(O2)Te16O32F30 (space group P1)
functional: HSE06
remark: the magnetic order is undecided
largest site-resolved magnetic moment: 0.56 Bohr magnetons
net magnetization: 0.02 T

LaCO (space group C2/m)
functional: r2SCAN+rVV10
ρ_calc: 5.41 g cm⁻³
energy relative to competing phases: 49 meV atom⁻¹
atomisation energy per atom: 7.08 eV per atom

cobalt hafnium tin oxide (CoHfSnO₆) (space group P2₁2₁2)
functional: r2SCAN+U+rVV10
formation energy: -2.21 eV per atom

titanium ruthenium copper telluride (Ti₈RuCu₂Te) (space group C2/m)
functional: HSE06+D3
magnetic moment: 0.00 μB per atom